Calculated properties

Compound	Case	Theory	Length of the new Si-O bond in the product [Å]
low-cristobalite SiO<sub>2</sub>(101) carrying 4.9 single silanol (≡Si–OH) sites per nm²	etch step (*O)3Si(CH3) + H2O(g) → (*O)3Si(OH) + CH4(g) (H2O replacing CH3), 1.63 nm² surface cell	r2SCAN+rVV10	1.63